Simulation summary

* La<sub>4</sub>GeBi<sub>2</sub>Se (P2/m): r2SCAN+rVV10 mean atomic volume 33 Å^3/atom
* Ni5O6 (C2/m): r2SCAN+U hole mass 34° off the a-axis 0.91 m_e, effective hole mass along a direction tilted 34° from the normal to the a–b plane 3.5 m_e, hole effective mass along the b axis 3.6 m_e
* LaAgCsBr<sub>6</sub> (C2): r2SCAN+rVV10 net magnetization 0.0 Bohr magnetons per atom
* YP3O9 (C2221): r²SCAN elastic constant C<sub>11</sub> 169 GPa, elastic constant C<sub>12</sub> 79.9 GPa, elastic constant C<sub>13</sub> 34.5 GPa, elastic constant C<sub>22</sub> 175 GPa, elastic constant C<sub>23</sub> 16.8 GPa, elastic constant C<sub>33</sub> 150 GPa
* Al<sub>2</sub>IrLa (R-3m): r²SCAN average La Bader charge 1.43 e, average Ir Bader charge -4.15 e, average Al Bader charge 1.36 e
* BiSn<sub>2</sub>Pd<sub>8</sub> (Immm): r²SCAN Im ε<sub>inter</sub> at ħω = 0.5 eV 83, Im ε<sub>inter</sub> at ħω = 0.75 eV 59, Im ε<sub>inter</sub> at ħω = 1 eV 45, Im ε<sub>inter</sub> at ħω = 1.25 eV 31, Im ε<sub>inter</sub> at ħω = 1.5 eV 23, Im ε<sub>inter</sub> at ħω = 2 eV 18
* SnRu<sub>2</sub>Y<sub>2</sub> (C2/c): r²SCAN Sn 5p orbital occupancy per atom 2.8, normalized first moment of the occupied Sn 5p projected density of states about E<sub>F</sub> -2.97 eV
* Ba2BiAlO6 (Fm-3m): r²SCAN bulk modulus K 146 GPa